DFT results

crystal	symmetry	system	method	remark	result
cubic ZrNbMoIr intermetallic	F4̄3m	substitutional Sn impurity at the Nb site (Sn_Nb), with 25% tin	DFT (LDA)	-	density of states within about 0.4 eV of the Fermi level 0.456 states/eV per atom
orthorhombic ordered Sc₃Te₀.₅Se₀.₅	Amm2	-	TM	-	density of states within about 0.4 eV of the Fermi level 1.049 states/eV per atom
β-NiMn	-	-	DFT (LDA)	-	density of states within about 0.4 eV of the Fermi level 0.687 states/eV per atom; spin polarisation near the Fermi level -46.49 %; largest spin moment on one atom 3.734 μB
tetragonal Hf₄TiCN₄	I4/m	neutral Hf monovacancy (V_Hf), 30 atoms/cell	DFT-HSE06	-	density of states within about 0.4 eV of the Fermi level 0.197 states/eV per atom
ScMn2Al5	I4/mmm	neutral Sc vacancy, 32-atom cell	DFT-PBEsol	-	density of states within about 0.4 eV of the Fermi level 0.522 states/eV per atom; spin polarisation near the Fermi level -19.64 %; net spin moment of the cell 16.85 μB; largest spin moment on one atom 2.200 μB
MgZrRuRh	P4mm	neutral Zr-on-Rh antisite, 32-atom cell	DFT-HSE06	-	density of states within about 0.4 eV of the Fermi level 0.335 states/eV per atom
trigonal Zr₅TiN₆ (zirconium titanium nitride)	P3̄m1	neutral interstitial N (Nᵢ), 36 atoms/cell	DFT-HSE06	-	density of states within about 0.4 eV of the Fermi level 0.263 states/eV per atom
L10 AuCu	P4/mmm	Ge substituting for Au, 25% Ge	PBEsol+D3(BJ)	-	density of states within about 0.4 eV of the Fermi level 0.318 states/eV per atom
monoclinic Li₂ScMnSe₄ (lithium scandium manganese selenide)	P2/m	neutral Se monovacancy (V_Se) (next to 3 Li, 2 Mn and 1 Sc), 32 atoms/cell	DFT-PBEsol	-	density of states within about 0.4 eV of the Fermi level 0.188 states/eV per atom; spin polarisation near the Fermi level 68.13 %; net spin moment of the cell 18 μB; largest spin moment on one atom 4.150 μB
hexagonal Zn₁₅In intermetallic	P6̄m2	-	DFT-r2SCAN	-	density of states within about 0.4 eV of the Fermi level 0.195 states/eV per atom
tetragonal Nb₂MoZn intermetallic	P4/mmm	-	DFT-r2SCAN	-	density of states within about 0.4 eV of the Fermi level 0.530 states/eV per atom
Cr3Si-type Mo₃Al	-	substitutional Nb impurity at the Al site (Nb_Al), with 12.5% niobium	MS-PBEl	-	density of states within about 0.4 eV of the Fermi level 0.486 states/eV per atom
rhombohedral Sc₂Ni₃Cu₃ intermetallic	R32	-	DFT-r2SCAN	-	density of states within about 0.4 eV of the Fermi level 0.531 states/eV per atom
rhombohedral ordered Sn₀.₅Ge₀.₁₂₅Si₀.₃₇₅	R3m	neutral Si monovacancy (V_Si) (next to 3 Si and 1 Sn), 32 atoms/cell	DFT-r2SCAN	doubtful: the average over energy may be far from the value at the Fermi level itself, and can even change the other way	density of states within about 0.4 eV of the Fermi level 0.238 states/eV per atom
monoclinic Ti₉In₂Pd₁₆ intermetallic	Cm	closely spaced dopants	DFT-PBEsol	-	density of states within about 0.4 eV of the Fermi level 0.535 states/eV per atom; interaction energy of the pair (negative for attraction) 0.743 eV
monoclinic Pd₂Ag₅ intermetallic	C2/m	-	DFT-PBEsol	-	density of states within about 0.4 eV of the Fermi level 0.289 states/eV per atom
tetragonal Co₃PtAl₄ intermetallic	P4/mmm	substitutional Ni impurity at the Co site (Ni_Co) (site 3 of 3), 1-in-12 replacement	SOGGA	-	density of states within about 0.4 eV of the Fermi level 0.508 states/eV per atom
hexagonal LaRh₃Ga₂ intermetallic	P6/mmm	-	DFT-HSE06	-	density of states within about 0.4 eV of the Fermi level 0.392 states/eV per atom
trigonal Ge₂Si₅C	P3m1	substitutional Ga impurity at the Si site (Ga_Si) (site 3 of 5), with 20% gallium	DFT-r2SCAN	-	density of states within about 0.4 eV of the Fermi level 0.147 states/eV per atom
trigonal Mg₂Ge (magnesium germanide)	P31m	substitutional Zn impurity at the Mg site (Zn_Mg) (4-fold site), 1-in-18 replacement	MN12-L	-	density of states within about 0.4 eV of the Fermi level 0.151 states/eV per atom
monoclinic CaPt₃P (calcium platinum phosphide)	Pm	neutral Pt monovacancy (V_Pt) (9-fold site), 30 atoms/cell	optB88-vdW	-	density of states within about 0.4 eV of the Fermi level 0.451 states/eV per atom
rhombohedral AgCu₆ intermetallic	R3̄	-	DFT-HSE06	-	density of states within about 0.4 eV of the Fermi level 0.232 states/eV per atom
orthorhombic Cu₄Sn₃Bi intermetallic	Pmm2	substitutional Cd impurity at the Bi site (Cd_Bi), 1-in-4 replacement	DFT-PBEsol	-	density of states within about 0.4 eV of the Fermi level 0.335 states/eV per atom
rhombohedral Ge₂Si₅C₅Sn₂	R3m	neutral Cu interstitial (Cuᵢ), 42 atoms/cell	DFT-PBEsol	-	density of states within about 0.4 eV of the Fermi level 0.138 states/eV per atom